With r²SCAN, we obtain for Sc4MgPdAl2 (space group R-3m) a Sc 3d PDOS per atom integrated over occupied states of 1.9, a centre of gravity of the occupied Sc 3d states with respect to the Fermi energy of -1.73 eV, a Pd 4d PDOS per atom integrated over occupied states of 9.3, a centre of gravity of the occupied Pd 4d states with respect to the Fermi energy of -3.54 eV, an Al 3p PDOS per atom integrated over occupied states of 2.9 and a centre of gravity of the occupied Al 3p states with respect to the Fermi energy of -2.16 eV.

Calculations on CaRu2Al9 (space group P6/mmm) with r²SCAN yield an Im ε_inter at ħω = 3 eV of 22 and an Im ε_inter at ħω = 5 eV of 8.9.

With r2SCAN+U, we obtain for CuFe3(PO4)4 (space group Pm) an electron effective mass along the b axis of 0.46 mₑ.

Calculations on YCuW2O8 (space group P-1) with r²SCAN yield an EFG Vzz (Y) of 7.41 ×10²¹ V/m², an EFG asymmetry (Y) of 0.73, an EFG Vzz (Cu) of -8.66 ×10²¹ V/m², an EFG asymmetry (Cu) of 0.38, a Cu quadrupolar coupling constant CQ (absolute value) of 46.1 MHz and a highest zero-field quadrupole resonance frequency of the Cu nuclei of 23.6 MHz.